DFT results

formula	space group	method	volume [Å3/atom]
NaICl2	P63/mmc, no. 194	PBEsol	31.9